First-principles data

According to r2SCAN meta-GGA, the (11-20) surface plane of PtNi2Si6 (P-3m1) (3.9 Å film) (remark: doubtful: it includes the strain energy of another functional's geometry) has a γ_surf of 1.3 J/m². According to MACE-MPA-0+D3(BJ) (machine-learned potential), the (010) surface plane of Li3Ga2AlO6 (C2/m) (13.0 Å film) has a γ_surf of 2.0 J/m². According to DFT (PBE), the (010) surface of MoPt2-type VPt2 (Immm) (7.6 Å film) has a γ_surf of 2.7 J/m². At the DFT-LDA level, the (11-20) surface of PdNiSi (P3m1) (5.9 Å film) (remark: doubtful: it includes the strain energy of another functional's geometry) shows a γ_surf of 2.0 J/m². At the PET-OMat-S (machine-learned potential) level, the (10-10) surface of RbC8 (P6/mmm) (8.5 Å film) shows a γ_surf of 2.5 J/m². According to revPBE, the (11-20) surface plane of ordered PbS0.5Se0.5 (R-3m) (6.4 Å film) (remark: doubtful: it includes the strain energy of another functional's geometry) has a γ_surf of 0.4 J/m². According to DFT (PBE), the (100) surface of RuCoGeSi (P21) (4.6 Å film) (remark: doubtful: it includes the strain energy of another functional's geometry) has a γ_surf of 1.5 J/m². According to DFT (PBE), the (110) surface plane of RuCoAl2 (P4/mmm) (10.3 Å film) (remark: doubtful: it includes the strain energy of another functional's geometry) has a γ_surf of 2.2 J/m².